Computed values

With ωB97X-D3(BJ), we obtain for the formation of W(NH₂NH)(OH)F₄ from WOF₄ and N₂H₄ via gas-phase addition a ΔZPE of reaction of 6.2 kJ/mol.